{"compound": "β-Si3N4(0001) with 6.0 × 10¹⁴ cm⁻² OH and 6.0 × 10¹⁴ cm⁻² NH", "system": "tricarbonyl(trimethylenemethane)ruthenium adsorbed, 1.50 nm² periodic slab, gas held at 10 Pa", "method": "transition-state theory on ωB97M-V//r2SCAN+rVV10", "remark": "not checked against measurements; the slab has a lower form", "log10 of the equilibrium fractional coverage by the intact molecule at 250 °C, ignoring reactions": -7.4}
{"compound": "bare Ru(0001) surface", "system": "(cyclopentadienyl)tris(dimethylamido)hafnium adsorbed on a full inhibitor layer of C6H6 (bound by C6H6 → C6H6*; 2.5 per nm²), less one molecule per cell,, 1.57 nm² periodic slab, gas held at 10 Pa", "method": "transition-state theory on r2SCAN+rVV10", "remark": "not checked against measurements; with estimated vibrations", "log10 of the equilibrium fractional coverage by the intact molecule at 250 °C, ignoring reactions": -3.9}